Simulation summary

## CNRuW (#187), 9 GPa
DFT (r2SCAN) results
density of states within about 0.2 eV of the Fermi level: 0.619 states/eV per atom

## CoNi₂Si₆ (#71), -2.4% isotropic strain within the (001) plane
DFT (PBEsol) results
density of states within about 0.2 eV of the Fermi level: 0.137 states/eV per atom

## CoIrRuTa (#47), +0.8% uniaxial deformation along [100]
DFT (PBEsol) results
density of states within about 0.2 eV of the Fermi level: 0.856 states/eV per atom
mean Fermi velocity: 3.922 10⁵ m/s
energy relative to the unstrained cell: 0.600 meV/atom
uniaxial stress, positive in tension: 1.992 GPa

## Cu₂NiSn (#6), -1% uniaxial deformation along [100]
DFT (PBE) results
density of states within about 0.2 eV of the Fermi level: 0.488 states/eV per atom